Calculated properties

When tetragonal MnFeAu₄Zn₂ (No. 123) is calculated with PBEsol+DMFT, the calculated energy gap is 0.00 eV.
When hexagonal cesium dichlorobromide (No. 194) ((0001) biaxial strain, ε = +1%) is calculated with TASK (remark: doubtful), the harmonic mean of the directional hole effective masses is 2.853 m_0.
When Mg2GeO4 (spinel, Fd-3m) is measured, the optical gap is 5.1 eV (film, spectroscopic ellipsometry). We ran DD-r²SCANH on tetragonal magnesium orthogermanate (No. 122) and found that its calculated minimum direct band gap is 7.027 eV.
When tetragonal SrRh₂SiGe (No. 129) is calculated with SCAN (remark: doubtful: it includes the strain energy of another functional's geometry), the ΔHf is -0.87 eV per atom.
We ran HSEsol on tetragonal NiPdAuZn₃ (No. 139) and found that its DOS within ~0.4 eV of EF is 0.244 states/eV per atom.
When trigonal Ba₃FeTa₂O₉ (No. 164) ((0001) biaxial strain, ε = +3%) is calculated with hybrid DFT (HSE06), the magnetization M is 0.27 μ_B/atom.
When orthorhombic PdAg₂Se (No. 63) ((001) biaxial strain, ε = -2.25%) is calculated with hybrid DFT (HSE06), the DOS within ~0.2 eV of EF is 0.086 states/eV per atom.
We ran DFT (PBEsol) on orthorhombic ordered AlP₀.₂₅As₀.₇₅ (No. 38) and found that its calculated energy gap is 1.18 eV.
We ran optB88-vdW on tetragonal Na₂Y₂SbCl₅ (No. 139) (at 1 GPa) and found that its mean atomic volume is 27.8 Å^3/atom.
We ran r²SCAN+D3(BJ) on rhombohedral C₄Cl₃CoO₄Ge (No. 146) and found that its mean atomic volume is 19.1 Å^3/atom.
When TiPtSe4 (P2/m) (on the lattice of TiPtS4) is calculated with r²SCAN+D3(BJ), the calculated energy gap is 0.00 eV.
When tetragonal Co₅CuAl₄ (No. 123) (at the lattice parameters of Ir₅CuAl₄) is calculated with DFT-LDA, the DOS within ~0.2 eV of EF is 0.858 states/eV per atom, the spin polarization around the Fermi energy is -46.19 % and the maximum atom-resolved spin moment is 0.631 μ_B.